r²SCAN gives BaPa2O6 (space group C2/m) (element: O) an energy of a vacancy of O in a face of 4.57 eV. r2SCAN+U predicts that Rb2V(PO4)2 (space group P-1) (element: O) has an energy of a vacancy of O in a face of 4.68 eV. r2SCAN+U gives Fe7O12Zn (space group #2) (element: O, face: (1 0 0)) an energy of a vacancy of O in a face of 0.90 eV. r2SCAN+U gives Lu2Ni2O7 (space group Fd-3m) (element: O) an energy of a vacancy of O in a face of -0.50 eV. r2SCAN+U gives O4PbV (space group #15) (element: O, face: (1 0 2)) an energy of a vacancy of O in a face of 1.95 eV. r2SCAN+U predicts that Mg3NiO4 (space group Pm-3m) has an energy of a vacancy of O in a face of 5.70 eV. r2SCAN+U predicts that CoO4V (space group #62) has an energy of a vacancy of O in a face of -0.72 eV. r2SCAN+U with 0 eV on W predicts that W2O3(PO4)2 (space group P21/c) (element: O, u: W 0) has an energy of a vacancy of O in a face of 3.27 eV. r²SCAN gives CeCmO4 (space group #141) an energy of a vacancy of O in a face of 0.51 eV. r2SCAN+U gives La4NiO8 (space group #65) an energy of a vacancy of O in a face of 0.93 eV. r²SCAN gives strontium ferrate(VI) (SrFeO4) (space group #141) (element: O) an energy of a vacancy of O in a face of 1.14 eV.